{"compound": "CCO/Mo(110)", "method": "rev-vdW-DF2", "remark": "this method missed its lab check", "formation energy (against CH4(g), H2O(g) and H2(g)) [eV]": 1.95}
{"compound": "amorphous indium zinc oxide with an atomic In:Zn ratio of 1:2", "system": "H atom (of a hydroxyl; nearest O at 1.007 and 1.55 Å; its O has Zn at 1.90 Å (which has 4 O), Zn at 2.05 Å (4 O)) at interstitial H (charge -1; as a hydroxyl; nearest metals Zn at 2.3 Å, Zn at 2.4 Å, Zn at 2.5 Å, In at 2.8 Å and Zn at 3.0 Å)", "method": "HSE06 on r2SCAN geometries", "remark": "such values missed their lab check, which had only other elements; a learned potential made the glass; metals trap two of the electrons, and in HSE06 such forms are almost never as stable as charge +1", "quadrupole coupling C_Q of ²H [MHz]": 0.174, "field-gradient asymmetry η": 0.09}
{"compound": "the reaction Ru(PhEt)(chd)(g) → Ru(s) + 5/6 cyclo[C(CHCH2)CHCHCHCHCH](g) + C6H6(g) + 4/3 CH4(g)", "system": "PhEt: ethylbenzene, chd: 1,3-cyclohexadiene", "method": "CCSD(T) with measured sublimation enthalpies", "reaction enthalpy at 298 K [eV]": -0.79}
{"compound": "CH3NCH2* → CH3NCH* + H* on the Si/Ti-terminated C54-TiSi2(131) surface (lattice parameters a < b < c)", "method": "harmonic transition-state theory on RPBE//rev-vdW-DF2", "log10 of the forward rate constant in s⁻¹ (200 °C)": 7.5, "log10 of the forward rate constant in s⁻¹ (300 °C)": 8.5, "log10 of the forward rate constant in s⁻¹ (400 °C)": 9.3, "log10 of the backward rate constant in s⁻¹ (300 °C, per site at unit coverages)": 9.2, "log10 of the reaction probability per collision from the gas (300 °C)": -0.1}
{"compound": "a free-standing (101) film of 7 cation layers cut from polar orthorhombic (Pca21) HfO2", "system": "polar axis c, bare", "method": "r2SCAN on r2SCAN+rVV10 geometries", "remark": "not checked against measurements; includes the effect of the field from its faces' net charge; it may have no barrier to the lower form; only metastable", "excess energy per surface area (mean of both faces, relative to the crystal) [J/m²]": 2.066, "energy relative to the bulk monoclinic (P21/c) phase [meV per cation]": 732.2}
{"compound": "amorphous InGaZnO4 of low density (5.53 g/cm³)", "system": "O atom (bonded to 1 Ga and 2 Zn at 1.81 to 1.95 Å), defect-free, quenched sample 3", "method": "LAK on r2SCAN geometries", "remark": "such values missed their lab check; a learned potential made the glass", "quadrupole coupling C_Q of ¹⁷O [MHz]": 4.62}
{"compound": "the reaction CH3CH(CH3)OH* → CH3C(CH3)OH* + H* on Ni(111)", "method": "harmonic transition-state theory on rev-vdW-DF2", "remark": "this method missed its lab check on barriers", "log10 of the forward rate constant in s⁻¹ (200 °C)": 5.2, "log10 of the forward rate constant in s⁻¹ (300 °C)": 6.6, "log10 of the forward rate constant in s⁻¹ (400 °C)": 7.6, "log10 of the backward rate constant in s⁻¹ (300 °C, per site at unit coverages)": 7.5, "log10 of the reaction probability per collision from the gas (300 °C)": -4.0}
{"compound": "gas-phase reaction WOCl4 → WCl4 + O", "method": "a collision-limit estimate on ωB97M(2)//PBE0-D3(BJ) with Lindemann falloff", "remark": "not checked against measurements", "log10 of an upper bound on the rate constant in s⁻¹ (300 °C, in 100 Pa of N2)": -37.5}
{"compound": "dissociative electron ionisation of an isolated CoOCl molecule giving neutral CoCl, O⁺ and 2 outgoing electrons", "method": "r2SCAN-D4//ωB97X-D3(BJ)", "remark": "not checked against measurements", "thermochemical threshold energy at 0 K [eV]": 18.48}
{"compound": "gaseous Zr(SiH3)(OMe)3⁻", "system": "doublet, anion of: trimethoxo(silyl)zirconium", "method": "ωB97X-D3(BJ)", "zero-point energy [eV]": 3.958}
{"compound": "(000-1)-oriented 4H-SiC with its surface capped by H atoms", "system": "reaction SiH2Cl2(g) + H* → SiH2Cl* + HCl(g) (exchange with a surface group; the two bonds swap partners) at a surface C atom, 0.98 nm² cell", "method": "HSE06-D3(BJ)//r2SCAN+rVV10 with a ωB97M-V cluster correction", "remark": "not checked against measurements", "adsorption energy before reaction (negative if bound) [eV]": -0.38, "reaction energy (from the separated reactants to the separated products) [eV]": 0.33, "reaction energy (from the separated reactants to the adsorbed products, before desorption) [eV]": 0.05, "desorption energy of the gaseous product [eV]": 0.28}
{"compound": "freestanding anatase-phase (I41/amd) TiO2 nanosheet with (100) faces and 3 cation layers", "system": "bare", "method": "r2SCAN on r2SCAN+rVV10 geometries", "remark": "not checked against measurements; these methods wrongly put other TiO2 phases below rutile", "energy of the crystal that it was cut from relative to the bulk rutile (P42/mnm) phase [meV per cation]": -42.5}